DFT results

BeScON (P3m1), (11-20) surface / r2SCAN / surface formation energy 1.6 J m-2
BaHgSnTe4 (P4/nbm), (100) surface / r2SCAN+rVV10 / surface formation energy 0.3 J m-2
orthorhombic nickel disulfide(0 1 0) surface (#58) / r2SCAN+rVV10 / surface formation energy 0.8 J m-2
orthorhombic HfZn₃ intermetallic (#74), (0 1 1) facet / r2SCAN / surface formation energy 1.6 J m-2
monoclinic sodium iron gallium oxide NaFeGa₄O₈(1 0 0) surface (#10) / r2SCAN+U (remark: may be polar) / surface formation energy 1.3 J m-2
tetragonal iron nickel germanide FeNi₅Ge₂(1 0 5) surface (#141) / r2SCAN / surface formation energy 1.8 J m-2
orthorhombic sodium nickel cobalt oxide Na₂NiCoO₄(0 0 1) surface (#74) / r2SCAN / surface formation energy 0.7 J m-2
orthorhombic mercury cadmium oxide HgCdO₂(1 0 1) surface (#51) / r2SCAN+rVV10 / surface formation energy 0.7 J m-2